First-principles data

- rhombohedral RuCo in R-3m: optB86b-vdW density of states within about 0.4 eV of the Fermi level 1.441 states/eV per atom, largest spin moment on one atom 1.262 μB
- hexagonal AlB2N3 in P6_3/mmc: LDA density of states within about 0.4 eV of the Fermi level 0.380 states/eV per atom
- orthorhombic NiAl6 in Cmcm: MS2 density of states within about 0.4 eV of the Fermi level 0.423 states/eV per atom
- Zr3Si3P8 in P-6: optB88-vdW density of states within about 0.4 eV of the Fermi level 0.346 states/eV per atom